With DD-PBE0 on HSE06 geometries, we obtain for Sc replacing Si in alpha-quartz O2Si (charge +1, spin 1, about C1 symmetry, nucleus: O with 1 Si at 1.60 Å and 1 Sc at 1.90 Å, 2.75 Å from the atom with the most spin) (remark: a lower, rearranged state exists) an a_iso(¹⁷O) of -9.26 MHz, a ¹⁷O dipolar hyperfine coupling T (A∥ = a_iso + 2T) of -2.00 MHz, an oxygen-17 quadrupole coupling constant (QCC) of -2.49 MHz and a Voronoi spin population of the atom of 0.023 electrons.

With PBEsol on HSE06 geometries, we obtain for C on O's site in monoclinic HfO2 (P21/c) (charge -1, spin 1/2, on the O site with 4 Hf at a mean 2.20 Å, about C1 symmetry, nucleus: O with 4 Hf at 2.12 to 2.29 Å, 2.68 Å from the atom with the most spin) (remark: this charge is never the stable one) an a_iso(¹⁷O) of -16.3 MHz, a ¹⁷O dipolar hyperfine coupling T (A∥ = a_iso + 2T) of -6.22 MHz, an oxygen-17 quadrupole coupling constant (QCC) of -0.78 MHz and a Voronoi spin population of the atom of 0.042 electrons.